Calculated properties

Task: estimate the r²SCAN+D3(BJ) result for C7H3IN4 in P2_1 (at a pressure of 4.5 GPa).
Answer: distance from H to its farthest first-shell neighbor 1.078 Å and volume change -17.23 %

Task: estimate the DFT (PBEsol) result for Fe5B2 in C2/c (remark: without LO-TO splitting).
Answer: ω_max(Γ) 675 cm⁻¹

Task: estimate the hybrid DFT (HSE06) result for Ta4GaB in P4/mcc.
Answer: N(E) within ~0.4 eV of EF 0.369 states/eV per atom

Task: estimate the PET-MAD-S 1.6 (machine-learned potential) result for HfTaGaC in P-3m1 (remark: without LO-TO splitting).
Answer: ω_max(Γ) 600 cm⁻¹

Q: What does PET-OMat-S (machine-learned potential) give for Fe4CoPdNi2 in I4/mmm?
A: The C44 is 106.2 GPa, the VRH Poisson's ratio is 0.296, the aggregate compressional wave velocity VP is 5.245 km s⁻¹, the transverse acoustic velocity vT in polycrystalline form is 2.821 km s⁻¹ and the Debye temperature from elastic constants is 410.9 K.

Q: What does DFT (r2SCAN) give for TaAu6Ni in P4/mmm?
A: The ΔHf is 0.17 eV atom⁻¹.

Task: estimate the DFT (PBEsol) result for MnPt6Ni in P4/mmm.
Answer: magnetic moment per atom 0.61 μ_B/atom

Q: What does PET-OMat-S (machine-learned potential) give for TaVW2C3 in R3m?
A: The C44 is 36.32 GPa, the VRH Poisson's ratio is 0.368, the aggregate compressional wave velocity VP is 5.456 km s⁻¹, the transverse acoustic velocity vT in polycrystalline form is 2.493 km s⁻¹ and the Debye temperature from elastic constants is 372.4 K.